Calculated properties

Calculations on oxygen vacancy with 2 incorporated fluorine atoms near the interface of amorphous HfO2 on amorphous InGaZnO4 (d_int = 2.0 Å (in a-InGaZnO4, from interface #2)) with HSE06 hybrid DFT (remark: one site in one model; a metastable level; the glass itself may hold the carrier; this method missed its lab check) yield a +1/0 trap level above the valence band edge of amorphous InGaZnO4 of 1.67 eV.
With r2SCAN meta-GGA, we obtain for an O atom (bonded to 3 Ga; 2.57 Å from the defect) at interstitial H (charge +1; as a hydroxyl; nearest metals Zn at 2.3 Å, In at 2.6 Å, Ga at 2.8 Å, Zn at 2.9 Å and Ga at 2.9 Å) in a-In–Ga–Zn–O with cation ratio In:Ga:Zn = 1:3:2 (remark: such values missed their lab check; a learned potential made the glass; includes a lasting rearrangement of the glass) a ¹⁷O NMR quadrupolar coupling parameter C_Q of 5.51 MHz and a ηQ of 0.28.
Calculations on the reaction Zr(CH3)2Cp2(g) + 2 SiH4(g) → ZrSi2(s) + 6 C2H4(g) with RPBE//rev-vdW-DF2 (remark: this method missed its lab check, putting depositions too far uphill) yield an electronic reaction energy ΔEr of 0.06 eV, a reaction Gibbs energy at 200 °C with all gaseous species at partial pressures of 1 bar of -1.87 eV, a reaction Gibbs energy at 300 °C with all gaseous species at partial pressures of 1 bar of -2.35 eV and a reaction Gibbs energy at 400 °C with all gaseous species at partial pressures of 1 bar of -2.81 eV.
Calculations on an O atom (bonded to 2 Zr at 1.94 to 1.96 Å with an angle of 164°; 2.5 Å from the defect's centre; 3.3 Å into the amorphous ZrO2 from the interface) at an O vacancy (charge +1; spin moment 1 μB; 5.7 Å into the amorphous ZrO2 from the interface) in a stack of a-ZrO2/a-Al2O3 stack with HSE06 ΔSCF (remark: atoms' shifts narrowly missed their lab check; one small model of the interface; the mean of any spin-split line) yield an O 1s chemical shift from the average binding energy in the bulk-like region of the amorphous ZrO2 in the absence of the defect of 0.02 eV.
Calculations on a Li–Cl defect pair (Li_Zn–Cl_Se) in zinc-blende ZnSe in #216 (charge 0, C3v symmetry, local vibrational mode: the highest of 2, 2-fold degenerate) with PBEsol at r2SCAN's lattice yield an ω_harm (64-site cell, 1 k-point) of 354 cm⁻¹.
Calculations on an ordered alloy with oxygen at a site fraction x = 1/8 on the nitrogen sublattice of AlN in #186 (wurtzite, neutral Al8N7O cell (Cm), shear on the (10-10) plane in the [-12-10] direction, other stresses relaxed) with r2SCAN meta-GGA (remark: the cell distorts with no load, and only one orientation of that was followed) yield a strain energy at 1.4% shear strain of 0.7 meV/atom, a strain energy at 3.5% shear strain of 4.4 meV/atom, a strain energy at 7% shear strain of 17.5 meV/atom, a strain energy at 10.5% shear strain of 39.0 meV/atom, a strain energy at 14% shear strain of 67.8 meV/atom and a strain energy at 17.5% shear strain of 102.6 meV/atom.
With HSE06 ΔSCF on r2SCAN+rVV10 geometries, we obtain for a surface O atom (bonded to 5 Al; 2.2 Å below the adsorbate-free surface's top heavy atom; one of 2 alike) beside reacted SiCl2 (split into Si (on O) and 2 × Cl (on Al)) on bare (0001) surface of α-Al2O3 (surface concentration Γ = 0.73 nm⁻²) (remark: its lab check passed, but had no case like this; other products may be lower) an EB(O 1s) (adsorbate-free surface E_vac = 0, calibrated to one experimental line) of 535.61 eV and an O 1s binding energy shift relative to the substrate peak of 0.38 eV.
With RPBE//rev-vdW-DF2, we obtain for the reaction AlH(dmap)* → Al(dmap)* + H* on Al/Cu-terminated θ-CuAl2(101) (dmap: 1-dimethylamino-2-propoxide) an ETS − EIS, with the adsorbed reactant as initial state of 0.48 eV.